Compound	Space group	Method	Remark	Result
orthorhombic ordered Hf₁.₅Zr₀.₅Ni₂Au	Amm2, No. 38	PBEsol	-	V/N 15.6 Å³/atom
Ta2CoNi5Al4	I4/mmm	LDA	doubtful: it includes the strain energy of another functional's geometry	mixing energy relative to TaCo₃Al₂ and TaNi₃Al₂ in the P4/mmm structure 7.072 meV/atom